Computed values

Sc2SnO5 (scandium tin oxide) [Cmc21] by r2SCAN+rVV10 → D_calc 4.53 g/cm^3, formation energy with respect to competing phases 58 meV per atom, cohesive energy (E_coh) 6.39 eV/atom
La2MnGa10 intermetallic [I4/mmm] by DFT (PBEsol) → D_calc 6.97 g/cm^3, formation energy with respect to competing phases 45 meV per atom, D(E_F) 0.40 per eV per atom